Compound; Symmetry; Case; Functional; Remark; Result
amorphous In-Ga-Zn oxide (In:Ga:Zn = 3:2:1); -; "O atom (bonded to 1 In, 2 Ga and 1 Zn; 3.54 Å from the defect) at interstitial H (charge -1; as a hydroxyl; nearest metals Ga at 2.3 Å, Ga at 2.5 Å, In at 2.6 Å, In at 3.1 Å and In at 3.2 Å)"; HSE06 on r2SCAN geometries; "such values missed their lab check; a learned potential made the glass; metals trap two of the electrons, and in HSE06 such forms are almost never as stable as charge +1; includes a lasting rearrangement of the glass"; ¹⁷O quadrupole coupling C_Q (eQV_zz/h) 2.98 MHz
reaction AlH3(N(CH3)3)* → AlH2(N(CH3)3)* + H* on Al-terminated γ-TiAl(110) precovered with 3.7 N(CH3)2 per nm²; -; periodic surface cell of 1.37 square nanometres; r2SCAN+rVV10//rev-vdW-DF2; "the same calculation in rev-vdW-DF2 missed its lab check on clean surfaces' barriers; the layer rearranges into a higher form than its reference, and a lower one may exist; the slab's lower magnetic state isn't used"; "ETS − E(gas-phase reactant) -1.55 eV; ETS(covered) − ETS(clean), both relative to the gas phase 0.39 eV"
the second transition state in the aqueous oxidation of the Ga-As bond of Ga(OH)2(H2O)-AsH2 (a cluster model of GaAs) by H2O2; -; "3 further explicit waters, etchant at 1 mol/L, multistep oxidation; at this point: Ga-O forms, As-O forms, Ga-As breaks and O-O breaks"; ωB97M-V/SMD//B3LYP-D4; probably too high, as this functional overestimates saddles with a long O-O bond; "Wiberg bond index of the Ga–As bond to the leaving group 0.78; IAO net charge q(Ga) of the central atom 1.12 e; leaving As atom charge (IAO) -0.01 e"
amorphous InGaZnO4 with 6.9 OH per nm²; -; "surface O atom (bonded to Ga and In, and to Sn of the adsorbate; 0.3 Å below the adsorbate-free surface's top heavy atom) beside the adsorbed product of the step O-Sn(NMe2)3* + H2O → O-Sn(NMe2)2(OH)* + HNMe2 (earlier: Sn(NMe2)4 binds at O-H and loses NMe2 as HNMe2), coverage 0.86 per nm²"; r2SCAN+rVV10; "one small patch, and a learned potential made the glass; the surface is metastable, as it has a lower form; the product may have lower forms"; "bond distance R(O–Ga) 1.88 Å; bond distance R(O–In) 2.04 Å; surface–adsorbate O–Sn bond length 2.15 Å"
Al on Si's site with added H near the interface of nitrided SiO2 on 4H-SiC(11-20); -; 2.1 Å on the 4H-SiC side of interface 1; DFT (r2SCAN); "one site in one model; its depth differs with its charge; this method missed its lab check"; "relaxed N-H bond length, charge 0 1.024 Å; harmonic N-H stretch wavenumber, charge state 0 3403 cm⁻¹; anharmonic ν(N-H), q = 0 3257 cm⁻¹; harmonic N-D stretch wavenumber at charge state 0 2487 cm⁻¹; anharmonic N-D stretching frequency, charge state 0 2408 cm⁻¹"
freestanding (0001)-oriented film of wurtzite AlN (P63mc, 6 cation layers thick); -; (2×2) cell, NH₂⁻(ads) on the (+) face, H⁺(ads) on the (−) face, 3 of each per 33 Å²; r2SCAN+rVV10; "not checked against measurements; the bare film is only metastable"; total-energy change per pair of compensating surface charges, relative to the bare film, with NH₃ consumed (negative if favored) -4.630 eV
ceria (CeO₂); No. 225; interstitial Fe (Feᵢ); DD-RSH-CAM; "a lower state may be missing; less sure for a partly filled d or f shell; r2SCAN misplaces the host's 4f levels; this method missed its lab check"; "trap level Et − Ev (+2/+3) 2.52 eV; trap depth Ec − Et (+2/+3) 2.61 eV; trap level Et − Ev (0/+2) 3.51 eV; trap depth Ec − Et (0/+2) 1.63 eV"
hydroxylated (101) face of α-cristobalite SiO₂ with 4.9 OH nm⁻² present as single silanols; -; band of the Si-O stretch of OH bonded to Hf and Si (one mode per cell) at the reacting site after the step Hf-O-H* + HfCl4 → Hf-O-HfCl3* + HCl (earlier: HfCl4 binds at O-H and loses Cl as HCl, then H2O replaces the grafted group's Cl with OH, releasing HCl (three times)), slab model with a cell area of 1.6 nm²; rev-vdW-DF2; "not checked against measurements; the product may have lower forms; less sure, as it couples to atoms that were held"; absolute IR intensity A per cell (E-field perpendicular to the surface) 3.5 km/mol
aqueous conversion of H₂O₂ + Si(OH)₃(SiH(SiH₃)₂) into H₂O + Si(OH)₃(OSiH(SiH₃)₂); -; 1 M in pure H2O, no dissociation, no explicit solvent waters; r2SCAN-D4/SMD//B3LYP-D4; checked against only a few measurements; ΔG_rxn at 25 °C -509.5 kJ/mol
clean Cu(111); -; "O atom (in C4CoO4; bonded to C; O-C 1.14 Å; one of 2 alike) of reacted Co2(CO)8 (split into 2 × C4CoO4 (on Cu)), adsorbed at an areal density of 1.14/nm²"; r2SCAN ΔSCF on r2SCAN+rVV10 geometries; "not checked against measurements; other products may be lower; a charge-transfer final state, so the main line may lie higher"; "ΔEB(O 1s) + Φ(adsorbate-free surface), relative to the average over 6 O bonded to C in gaseous Co₂(CO)₈ -2.06 eV; final-state (screening) part of the O 1s shift (relative to O bonded to C in gaseous Co2(CO)8, a mean over 6 such atoms, after adding the adsorbate-free surface's work function) -1.79 eV"
initially unpassivated 4H-SiC(112̄0) with 14.9 nm⁻² adsorbed S; -; in-plane supercell area: 1.07 nm2; r2SCAN+rVV10; "a rebuilt layer, which a real surface needn't reach; this method missed its lab check on level shifts"; "valence band maximum of the slab's upper half relative to vacuum -5.67 eV; LUMO level of the upper half of the slab relative to vacuum -5.00 eV"
bare Al(111); -; Hf atom (bonded to 3 N and 5 C) of intact adsorbed HfCp(NMe2)3, coverage 0.91 per nm²; RPBE ΔSCF on r2SCAN+rVV10 geometries; "not checked against measurements; the hole is probably overscreened in this small cell; a charge-transfer final state, so the main line may lie higher; less sure for a transition metal in a compound"; core-level Hf 4f7/2 binding-energy shift (relative to Hf bonded to 3 N and 5 C in gaseous HfCp(NMe2)3, after adding the adsorbate-free surface's work function) 0.09 eV
In₂O₃ (bixbyite), (111) surface, no adsorbates; -; ligand transfer O* + SOBr2 → O-SOBr* + Br*, which hands Br to a top In atom (originally bonded to 5 O), in-plane supercell area: 1.78 nm2; HSE06-D3(BJ)//r2SCAN+rVV10; not checked against measurements; "initial-state adsorption energy E_ads (negative values indicate binding) -1.15 eV; E(product) − E(separated reactants) -1.94 eV"
Ge-Ge bond oxidation of Ge(OH)₃-GeH₃ (germanium cluster model) by H₂O₂ with F⁻ in aqueous solution; -; stepwise oxidation by 1 molar preassociated etchant with 3 added explicit waters; ωB97M-V/SMD//B3LYP-D4; "this method missed its lab check; probably too high, as this functional overestimates saddles with a long O-O bond; ωB97M-V's barriers for Ge and SiGe are far above those from measured etch rates"; "activation free energy at 25 °C (largest rise from the reactants or any earlier minimum) 120.1 kJ/mol; log10(k_Eyring/s⁻¹) per bond at 25 °C with 1 mol/L pre-associated etchant -8.3"
a-InGaZnO (In:Ga:Zn = 1:3:6); -; "Zn atom (neighbours O at 1.90, 1.96, 2.03 and 2.06 Å; nearest metal Ga at 2.75 Å; 2.36 Å from the defect) at interstitial H (charge +1; as a hydroxyl; nearest metals Zn at 2.4 Å, Zn at 2.4 Å, Zn at 2.6 Å, Ga at 2.8 Å and Zn at 2.8 Å)"; HSE06 ΔSCF on r2SCAN geometries; "not checked against measurements; a learned potential made the glass; includes a lasting rearrangement of the glass; without the cell's charged background, about 0.2 eV higher per unit of positive charge"; ΔEB(Zn 2p) with respect to the pristine-film Zn average 0.30 eV
reaction SiH₄* + I* → SiH₃* + HI* on Mo/Si-terminated tetragonal MoSi₂(110); -; -; harmonic transition-state theory on rev-vdW-DF2; this method missed its lab check on barriers; "log10(kf/s⁻¹) at 200 °C, per site at unit coverages -4.2; log10(kf/s⁻¹) at 300 °C, per site at unit coverages -1.2; log10(kf/s⁻¹) at 400 °C, per site at unit coverages 0.8; log10 of the reverse rate constant in s⁻¹ at 300 °C, per site at unit coverages 9.1"
beta-Ga2O3; C2/m; Au on Ga's site, charge -1, spin 1/2, on the Ga site with 6 O at a mean 2.00 Å, about C1 symmetry, nucleus: Ga with 6 O at 1.94 to 2.10 Å, 3.16 Å from the atom with the most spin; DD-PBE0 on HSE06 geometries; -; "⁶⁹Ga nuclear quadrupole coupling eQV_zz/h 14.0 MHz; Voronoi spin population of the atom -0.001 electrons"
the gas-phase reaction LaCp2(NHMe) → LaCp2 + NHMe; -; -; a collision-limit estimate on ωB97M(2)//PBE0-D3(BJ); not checked against measurements; "log10 of the upper limit to the high-pressure-limit rate constant (s⁻¹) at 200 °C -20.8; log10 of the upper limit to the high-pressure-limit rate constant (s⁻¹) at 300 °C -13.7; log10 of the upper limit to the high-pressure-limit rate constant (s⁻¹) at 400 °C -8.8"
bare monoclinic HfO2(-111); -; "surface Hf atom (bonded to 6 O, and to C of the adsorbate; 1.3 Å below the adsorbate-free surface's top heavy atom; one of 3 alike) beside intact adsorbed MgCp2, coverage 0.76 per nm²"; r2SCAN ΔSCF on r2SCAN+rVV10 geometries; "its lab check passed, but had no case like this; partly dissociated, with a bond stretched by over 18%; its calibration, in a metal, may not carry over; less sure for a transition metal in a compound"; Hf 4f7/2 BE (vs. E_vac of the adsorbate-free surface, one-point calibration to experiment) 21.66 eV
amorphous In-Zn oxide (In:Zn = 2:1); -; "In atom (neighbours O at 2.10, 2.20, 2.25, 2.27 and 2.42 Å; H at 1.80 Å; nearest metal In at 3.02 Å; 1.8 Å from the defect) at interstitial H (charge -1; as H on metal; nearest metals In at 1.8 Å, In at 1.9 Å, Zn at 2.9 Å, In at 3.0 Å and In at 3.2 Å)"; r2SCAN ΔSCF; "not checked against measurements; a learned potential made the glass; usually not the lowest form at this charge; without the cell's charged background, about 0.2 eV higher per unit of positive charge"; ΔEB(In 3d) with respect to the pristine-film In average 0.20 eV
TaN (tantalum nitride); No. 189; dissolved Mo, element-rich limits at μi = μi(pure element) or where a vacancy formation energy reaches zero, other compounds neglected; DFT (r2SCAN); "not checked against measurements; may not be converged with the cell's size; this route is in doubt"; "equilibrium Ea for interstitial diffusion from the ground-state site, Ta-rich 9.82 eV; equilibrium Ea for interstitial diffusion from the ground-state site, N-rich 12.52 eV"
monoclinic ZrO2; P21/c; Ge on Zr's site next to Y on Zr's site, charge 0, spin 1/2, about C1 symmetry; DD-PBE0 on HSE06 geometries; a lower, rearranged state exists; "N↑ − N↓ summed over all Ge atoms -0.01 electrons; N↑ − N↓ summed over all O atoms 1.03 electrons; N↑ − N↓ summed over all Y atoms 0.01 electrons; N↑ − N↓ summed over all Zr atoms -0.03 electrons"
MgO; Fm-3m; interstitial Au, in the lowest form on its migration path; DFT-PBEsol; not checked against measurements; "relaxation volume of the defect with charge +1, electron chemical potential at the VBM 35.3 Å^3; relaxation volume in charge state +1 with the Fermi level at the conduction band minimum 45.0 Å^3"
anatase TiO₂(001) hydroxylated to 4.7 terminal OH groups/nm²; -; "Ti atom (in F2HOTi; bonded to 2 F and O, and to 2 O of the surface) of the adsorbed product of the step O-TiF3* + H2O → O-TiF2(OH)* + HF (earlier: TiF4 binds at O-H and loses F as HF), adsorbed at an areal density of 0.78/nm²"; PBEsol ΔSCF on r2SCAN+rVV10 geometries; "its lab check passed, but had no case like this; the real surface's full reconstruction is left out; the product may have lower forms; less sure, as electrons probably drifted into a level that the hole pulls down; less sure for a transition metal in a compound"; Ti 2p3/2 chemical shift referenced to the substrate's own Ti 2p3/2 line 0.37 eV